[HSE06-D3(BJ)//r2SCAN+rVV10 with a ωB97M-V cluster correction] hydroxylated α-cristobalite SiO2(101) (4.9 OH/nm², single silanols), etch step (*O)2TiF2 + HCl(g) → (*O)TiClF2 + *OH (HCl breaking the Ti-O back bond; once the site has reacted with 1 HF; Ti in place of the reacting Si atom; the site also has a dative bond to *OH), periodic slab with a lateral area of 1.63 nm² (remark: r2SCAN+rVV10 missed its lab check on barriers): activation barrier (from the adsorbed state) = 0.57 eV, transition-state energy (relative to the separated reactants) = 0.27 eV, reverse barrier (from an intermediate) = 0.42 eV
[optB88-vdW//r2SCAN+rVV10] Si(110) surface with each topmost Si atom capped by one hydrogen atom, reaction Si2H6 → SiH2(SiH3)* + H* (opening one of the surface's Si-Si bonds), lateral cell area: 1.25 nm² (remark: r2SCAN+rVV10 missed its lab check on barriers): activation barrier (from the adsorbed state) = 2.56 eV, transition-state energy (relative to the separated reactants) = 2.22 eV
[r2SCAN+rVV10] hydroxylated α-Al2O3(0001), with 15.3 bridging OH per nm², reaction O-H* + ZrCl4 → O-ZrCl3* + HCl (first ligand exchange), 1.37 nm² cell (remark: this method missed its lab check on barriers): activation barrier (from the adsorbed state) = 1.16 eV, transition-state energy (relative to the separated reactants) = -1.53 eV
[HSE06-D3(BJ)//r2SCAN+rVV10] otherwise uncovered germanium (001) surface with 2×1 periodicity, reaction H* + H* → H2(g) (recombinative desorption) at neighbouring atoms of two dimers in one row (Ge-H and Si-H), 2.56 nm² slab cell (remark: r2SCAN+rVV10 missed its lab check on barriers): activation barrier = 1.81 eV, reverse barrier (from the adsorbed products) = 0.48 eV
[rev-vdW-DF2//r2SCAN+rVV10] amorphous Si3N4 film surface with NH2 and NH site densities of 4.3 and 4.3 nm⁻², respectively, reaction N-H* + B2H6 → N-B2H5* + H2, lateral cell area: 1.16 nm² (remark: r2SCAN+rVV10 missed its lab check on barriers; a higher saddle may lie on the way; its edge-sharing tetrahedra may be unusually reactive; one patch of a glass that a learned potential made; other bonds change too; the saddle may be that of another motion; the slab has a lower form): activation barrier (from the adsorbed state) = 1.88 eV, transition-state energy (relative to the separated reactants) = 1.51 eV